PET-OMat-S (machine-learned potential) gives Fe2Sr2CaBa3O12 (space group #81) (remark: doubtful: the cell and its end members may not have kept one structure) a mixing energy relative to Ba2SrFeO6 and Ca2SrFeO6 in the I4/m structure of 24.76 meV atom⁻¹.